DFT results

According to LAK on r2SCAN geometries, an O atom (bonded to 1 Ga and 2 Zn; 3.17 Å from the defect) at interstitial H (charge -1; as H on metal; nearest metals Zn at 1.6 Å, Zn at 1.9 Å, Zn at 2.7 Å, Ga at 2.9 Å and Zn at 3.3 Å) in amorphous In-Ga-Zn oxide (In:Ga:Zn = 1:3:6) (remark: such values missed their lab check; a learned potential made the glass; usually not the lowest form at this charge; includes a lasting rearrangement of the glass) has a quadrupole coupling C_Q of ¹⁷O of 5.05 MHz. According to ωB97X-D3(BJ), the transition state for gas-phase ligand exchange between RhF6 and Zn(C2H5)2 to give Rh(C2H5)F5 and Zn(C2H5)F (quartet path, step 1 of 2) has a net spin population on the first reactant's atoms of 1.09. At the HSE06-D3(BJ)//r2SCAN+rVV10 level, the reaction NH2(g) + H* → NH3(g) (abstraction by a radical) at a surface Si atom on H-covered 3C-SiC(001)-2×1 (1.52 nm² cell) (remark: r2SCAN+rVV10 missed its lab check on barriers; a higher saddle may lie on the way; an electron probably moves on adsorption; its electronic state is in doubt; other bonds change too; the surface has already gained unpaired spins) shows an activation barrier (from the adsorbed state) of 1.87 eV. At the HSE06 on r2SCAN geometries level, an O atom (bonded to 4 In; 3.66 Å from the defect) at interstitial H (charge -1; as a hydroxyl; nearest metals In at 2.5 Å, In at 2.5 Å, Ga at 2.5 Å, Ga at 2.6 Å and In at 2.6 Å) in amorphous In-Ga-O with In:Ga = 1:2 (remark: such values missed their lab check; a learned potential made the glass; metals trap two of the electrons, and in HSE06 such forms are almost never as stable as charge +1) shows a quadrupole coupling C_Q of ¹⁷O of 3.21 MHz.